First-principles data

layer of SiO2 on top of Si3N4, Si atom (bonded to 4 N at 1.73 to 1.74 Å; 2.6 Å into the amorphous Si3N4 from the interface) in a stack
functional: DFT-HSE06
remark: one small model of the interface
ground-state intrinsic atomic orbital (IAO) charge on the silicon atom: 1.49 e

a-In–Ga–Zn–O with cation ratio In:Ga:Zn = 5:1:6, Zn atom (neighbours O at 1.90, 1.96, 2.00 and 2.22 Å; nearest metal Zn at 3.02 Å; 2.61 Å from the defect) at interstitial H (charge 0; as H on metal; nearest metals Ga at 1.8 Å, Zn at 2.6 Å, Zn at 2.7 Å, Ga at 2.7 Å and In at 3.1 Å)
functional: DFT-r2SCAN
remark: a learned potential made the glass; this form is never the stable one in HSE06
local s spin magnetization inside the PAW sphere: -0.003 electrons
p-electron spin moment of the atom within its PAW sphere: -0.003 electrons
atomic d spin population ρ_d within the PAW radius: 0.001 electrons

dissociative ionization of gaseous SnF2Br into SnF2 + Br⁺ + 2 e⁻ by electron impact
functional: r2SCAN-D4//ωB97X-D3(BJ)
remark: not checked against measurements
thermochemical threshold E_th(0 K): 13.13 eV

4-atom titanium nucleus on the surface of monolayer WS2, lowest heaped or upright form
functional: r2SCAN+rVV10
closest Ti···Ti contact within the cluster: 2.58 Å
shortest distance to a surface S atom: 2.28 Å
Q_Bader of the cluster: 2.57 e
net Hirshfeld spin moment of the cluster: 2.1 Bohr magnetons
E_adh (vs. isolated cluster at its as-adsorbed geometry, positive if bound): 5.83 eV